Calculated properties

## tetragonal BaAu3Si (space group P4/nmm, no. 129)
HSE results
density of states within about 0.2 eV of the Fermi level: 0.437 states/eV per atom

## orthorhombic Ba3Ga2Ge2 (space group Immm, no. 71)
DFT-LDA results
density of states within about 0.2 eV of the Fermi level: 0.496 states/eV per atom